Calculated properties

compound; system; theory; remark; result
F segregant at the Σ11 (113)[1-10] STGB in fcc Ir; solute concentration at the boundary of 1 atom/0.86 nm²; DFT (r2SCAN); only its sign was checked against measurements; "change in Griffith work of interfacial separation per solute atom (Rice-Wang, negative if embrittling), solute at the energetically preferred site on either fracture surface -3.71 eV; areal change in separation energy caused by the solute, for the most favorable site on either fracture surface -0.69 J/m^2"
glassy phosphosilicate network of composition Si32P4O74 with 0.125 P atoms per Si; one Ne atom, most stable site in a single supercell, center 3.08 Å from the nearest unperturbed host atom, shortest guest–host distance d(Ne–O) = 3.09 Å; rev-vdW-DF2 on r2SCAN+rVV10 geometries; "not checked against measurements; the glass is a bond-switching model"; incorporation energy relative to the isolated gas species (negative if bound) -0.11 eV
low-density non-crystalline InGaZnO4 (mass density 5.53 g/cm³); "O atom (bonded to 2 In and 3 Zn; 3.34 Å from the defect) at interstitial H (charge +1; as a hydroxyl; nearest metals Ga at 2.4 Å, Ga at 2.6 Å, Zn at 2.6 Å, Zn at 2.9 Å and Ga at 3.0 Å)"; HSE06 on r2SCAN geometries; "such values missed their lab check; a learned potential made the glass"; ¹⁷O C_Q -1.37 MHz
low-cristobalite SiO2(101) with 4.9 single silanol groups per square nanometre; "reaction O-HfCl3* + H2S → O-HfCl2(SH)* + HCl (co-reactant's ligand exchange; following O-H* + HfCl4 → O-HfCl3* + HCl; the grafted Hf is bonded to one O and one OH of the surface), in-plane supercell area 1.63 nm²"; r2SCAN+rVV10; "the saddle covers only part of the step; the saddle may be that of another motion"; "Bader charge on the reacting O atom in the transition state -1.40 e; Bader charge on the reacting Hf atom in the transition state 2.54 e; Bader charge on the reacting Cl atom in the transition state -0.63 e; Bader charge on the reacting S atom in the transition state -0.57 e"
α-In2Se3 bilayer with outward-facing fourfold-coordinated sides along the AbBcA BaCcB → AbBcA CbAaC sliding path; strain: +1% biaxial, stacking order: bottom → top, anions: uppercase; rev-vdW-DF2; not checked against measurements; "lattice constant set equal to that of the correspondingly strained monolayer 4.097 Å; change in the electrostatic potential discontinuity, top-side minus bottom-side vacuum -66.8 mV; switchable P_2D (half the absolute change in vertical dipole per area) 0.296 pC/m; C11 component of the monolayer's 2D stiffness tensor 61.9 N/m; C12 component of the monolayer's 2D stiffness tensor 23.3 N/m"
missing oxygen atom in amorphous In-Zn oxide with an In-to-Zn atomic ratio of 1:5; structure 2, 150 atoms per cell; HISS + transition-state theory with r2SCAN prefactors; "a learned potential made the glass; not checked against measurements; a lower path may be missing"; "lg(D / cm² s⁻¹) at 100 °C for q = +2 -26.3; lg(D / cm² s⁻¹) at 200 °C for q = +2 -20.9; lg(D / cm² s⁻¹) at 300 °C for q = +2 -17.3; lg(D / cm² s⁻¹) at 400 °C for q = +2 -14.8"
CFBr + I⁺ + 2e⁻ channel in the electron ionization of gas-phase CFBrI; -; r2SCAN-D4//ωB97X-D3(BJ); not checked against measurements; thermodynamic threshold energy at 0 K 11.93 eV
bare Ru(0001) surface; band of the rock of CH2 bonded to C and three Ru (one mode per cell) at the reacting site before the step Et* + H* → C2H6 (earlier: C2H6 dissociates at a bond to H), 1.0 nm² per periodic cell; DFT (PBEsol); such values missed their lab check in r2SCAN+rVV10; harmonic frequency 584 1/cm
HI_ads + O_ads -> OH_ads + I_ads on CoSi(100) (mixed Co/Si-terminated); -; RPBE//rev-vdW-DF2; -; E_act vs. separately adsorbed reactants 0.14 eV
gaseous TeCl⁺; triplet, cation of: tellurium monochloride; PBE0-D3(BJ)//ωB97X-D3(BJ); the singlet is spin-contaminated, so the true gap is probably about twice this; singlet–triplet electronic energy gap (E_S − E_T) 0.31 eV
amorphous TiO2 surface with an OH density of 4.1 nm⁻²; "MoCl5 adsorbed on a full inhibitor layer of butylphosphonic acid (bound by BuPO3H2 + OH* → PC4H10O3* + H2O; 3.4 per nm²), less one molecule per cell,, in-plane cell area 1.46 nm²"; transition-state theory on rev-vdW-DF2//r2SCAN+rVV10; "not checked against measurements; one patch of a glass that a learned potential made; the reference layer relaxed to a lower form; with estimated vibrations"; "Arrhenius activation energy of molecular desorption at 400 °C 0.99 eV; log10[k_des,mol (s⁻¹)] at 250 °C 9.0; log10[k_des,mol (s⁻¹)] at 400 °C 11.1; log10[k_des,mol (s⁻¹)] at 550 °C 12.5"
conversion of Si(NH2)3(N(SiH3)2) and H2O into Si(OH)(NH2)3 and SiH3(NHSiH3) in water; un-ionized molecules at 1 M in pure water, without explicit solvation; LC-ωPBE-D3(BJ)/SMD//B3LYP-D4; checked against only a few measurements; reaction free energy at 25 °C -33.3 kJ/mol